RPBE predicts that clean TiN(100) with adsorbed C2H2 (0.86 intact molecules per nm²) has a shortest C(adsorbate)-Ti(surface) bond length of 2.19 Å.